{"formula": "tetragonal Ta₃Te₂", "sg": "I4/mmm", "case": "two-dimensional crystal, number of layers: 2", "xc": "rMS-RPBEl", "D(E) averaged from about 0.2 eV below to about 0.2 eV above E_F [states/eV per atom]": 0.469}
{"formula": "orthorhombic La₂PdCu", "sg": "Amm2", "xc": "vdW-DF2", "D(E) averaged from about 0.2 eV below to about 0.2 eV above E_F [states/eV per atom]": 1.060, "Fermi velocity averaged over the Fermi surface [10⁵ m/s]": 3.109}
{"formula": "tetragonal BaScSi(100) slab", "sg": "P4/nmm", "case": "7.2-Å-thick slab", "xc": "MGGAC", "D(E) averaged from about 0.2 eV below to about 0.2 eV above E_F [states/eV per atom]": 1.052}
{"formula": "trigonal Sc₂Pd₃Al(101̄0) slab", "sg": "P3̄m1", "case": "11.7-Å-thick slab", "xc": "r2SCAN+D3(BJ)", "D(E) averaged from about 0.2 eV below to about 0.2 eV above E_F [states/eV per atom]": 0.602}
{"formula": "BaCu2Al", "case": "(10-10) film, about 7 Å thick (on the ordered crystal's own axes), with Co for the outermost Cu", "xc": "HSE12s", "remark": "doubtful: the run may have ended in a false, metastable or unconverged electronic or spin state", "D(E) averaged from about 0.2 eV below to about 0.2 eV above E_F [states/eV per atom]": 0.579}
{"formula": "orthorhombic BaAuSn", "sg": "Imm2", "xc": "OFR2", "D(E) averaged from about 0.2 eV below to about 0.2 eV above E_F [states/eV per atom]": 0.348}
{"formula": "rhombohedral LaBr₂", "sg": "R3m", "xc": "rev-vdW-DF2", "D(E) averaged from about 0.2 eV below to about 0.2 eV above E_F [states/eV per atom]": 1.497, "Fermi velocity averaged over the Fermi surface [10⁵ m/s]": 1.067}
{"formula": "tetragonal Fe₃Pt₂(101) slab", "sg": "I4/mmm", "case": "7.9-Å-thick slab", "xc": "WC", "D(E) averaged from about 0.2 eV below to about 0.2 eV above E_F [states/eV per atom]": 0.947, "DOS spin polarization near E_F [%]": -63.27, "maximum atom-resolved spin moment [μB]": 3.142}
{"formula": "hexagonal Nb₂CN(112̄0) slab", "sg": "P6₃/mmc", "case": "4.7-Å-thick slab", "xc": "hybrid DFT (HSE06)", "D(E) averaged from about 0.2 eV below to about 0.2 eV above E_F [states/eV per atom]": 0.378}
{"formula": "orthorhombic AuSn(100) slab", "sg": "Pnma", "case": "4.3-Å-thick slab", "xc": "DFT-PBEsol", "D(E) averaged from about 0.2 eV below to about 0.2 eV above E_F [states/eV per atom]": 0.537}
{"formula": "Sc₃SiN", "case": "(100)-oriented film, ~9 Å thick, indexed on the ordered crystal's axes", "xc": "optB88-vdW", "D(E) averaged from about 0.2 eV below to about 0.2 eV above E_F [states/eV per atom]": 0.942}
{"formula": "orthorhombic Y₂PdAuAl₄", "sg": "Amm2", "xc": "r2SCAN+rVV10", "D(E) averaged from about 0.2 eV below to about 0.2 eV above E_F [states/eV per atom]": 0.237}
{"formula": "Ni7Ge2Si", "sg": "I4/mmm", "xc": "hybrid DFT (HSE06)", "D(E) averaged from about 0.2 eV below to about 0.2 eV above E_F [states/eV per atom]": 0.301}
{"formula": "Nb₄W₃Mo₄", "case": "(110)-oriented film, thickness: approx. 9 Å, indexing: ordered cell, substitution: Co for outermost W", "xc": "DFT (r2SCAN)", "D(E) averaged from about 0.2 eV below to about 0.2 eV above E_F [states/eV per atom]": 0.792, "DOS spin polarization near E_F [%]": -8.17, "maximum atom-resolved spin moment [μB]": 1.603}
{"formula": "tetragonal YSc₂Al", "sg": "P4mm", "xc": "BEEF-vdW", "D(E) averaged from about 0.2 eV below to about 0.2 eV above E_F [states/eV per atom]": 1.230, "Fermi velocity averaged over the Fermi surface [10⁵ m/s]": 1.963}
{"formula": "V₆Mo", "case": "(100)-oriented film, roughly 9 Å in thickness, a {332} face of the cubic parent, outermost vanadium substituted with titanium", "xc": "hybrid DFT (HSE06)", "D(E) averaged from about 0.2 eV below to about 0.2 eV above E_F [states/eV per atom]": 1.018}